Simulation summary

We ran r2SCAN+rVV10 on the band of the C-H stretch of CH bonded to two C and Ru (5 modes per cell) at the reacting site after the step N-H* + RuCp2 → N-Ru(C5H5)* + CpH on β-Si3N4(0001) with NH2 and NH coverages of 6.0 and 6.0 nm⁻² (1.5 nm² per periodic cell) (remark: such values missed their lab check in r2SCAN+rVV10; the product may have lower forms) and found that its intensity-weighted mean harmonic frequency is 3203 cm-1, its Morse-estimated fundamental ν_01 is 3075 cm-1 and its harmonic frequency with H replaced by D is 2373 cm-1. When the band of the symmetric Si-Cl stretch of Cl bonded to Si (one mode per cell) at the reacting site before the step O-H* + O-SiCl3* → (O)2SiCl2* + HCl (earlier: SiCl4 binds at O-H and loses Cl as HCl) on amorphous SiO2 with 4.1 OH per nm² (1.5 nm² cell) is calculated with r2SCAN+rVV10 (remark: such values missed their lab check in r2SCAN+rVV10; one small patch, and a learned potential made the glass; less sure, as it couples to atoms that were held), the harmonic frequency is 458 cm-1 and the harmonic frequency with H replaced by D is 457 cm-1. When the band of the Si-H stretch of SiH2 bonded to N and O (the lower in wavenumber of 2 such; one mode per cell) at the reacting site before the step O-H* + O-SiH2(NEt2)* → (O)2SiH2* + HNEt2 (earlier: SiH2(NEt2)2 binds at O-H and loses NEt2 as HNEt2) on amorphous InGaZnO4 with 6.9 OH per nm² (1.2 nm² cell) is calculated with PBEsol (remark: such values missed their lab check in r2SCAN+rVV10; one small patch, and a learned potential made the glass), the harmonic frequency is 2052 cm-1. When Si on Ga's site next to interstitial H in zinc-blende GaP (space group F-43m) (charge 0, C3v symmetry, local vibrational mode: the highest of 4, mainly a stretch of Si-H) is calculated with r2SCAN, the harmonic vibrational frequency is 1827 cm-1, the harmonic vibrational frequency (64-site supercell, single k-point) is 1857 cm-1, the wavenumber ν̃ in the harmonic approximation for ²H on the defect's H site is 1309 cm-1 and the harmonic vibrational frequency with silicon-30 substituted for the defect's silicon-28 atom is 1826 cm-1. When the band of the antisymmetric Si-H stretch of SiH2 bonded to Cl and Ge (one mode per cell) at the reacting site after the step SiH3Cl(g) → SiH2Cl* + H* (at neighbouring atoms of two dimers in one row (bare Si and bare Ge)) on clean Si(001)-2×1 (2.4 nm² cell) is calculated with rev-vdW-DF2 (remark: the product may have lower forms), the harmonic frequency is 2154 cm-1. When the band of the C-C stretch of CH3 bonded to C (mixed with the symmetric N-C stretch of CH bonded to two C and N; the 3rd highest in wavenumber of 3 such; one mode per cell) at the reacting site after the step SiH3(NiPr2) → SiH3* + NiPr2* on bare Mo(110) (1.1 nm² cell) is calculated with r2SCAN+rVV10 (remark: such values missed their lab check in r2SCAN+rVV10; the product may have lower forms), the harmonic frequency is 759 cm-1 and the harmonic frequency with H replaced by D is 700 cm-1. When the band of the O-H stretch of OH bonded to three Hf (one mode per cell) at the reacting site before the step O-H* + O-HfCl3* → (O)2HfCl2* + HCl (earlier: HfCl4 binds at O-H and loses Cl as HCl; one surface proton had also moved) on hydroxylated monoclinic HfO2(001), with 7.6 bridging OH per nm² (1.1 nm² cell) is calculated with rev-vdW-DF2 (remark: such values missed their lab check in r2SCAN+rVV10), the harmonic frequency is 3585 cm-1. When a pair made of an In atom occupying a Cd lattice site and a P atom occupying a Te lattice site (In_Cd–P_Te) in zinc-blende CdTe (space group F-43m) (charge 0, C3v symmetry, local vibrational mode: the 2nd highest of 2, 2-fold degenerate) is calculated with HSE06 at r2SCAN's lattice, the harmonic vibrational frequency (64-site supercell, single k-point) is 291 cm-1.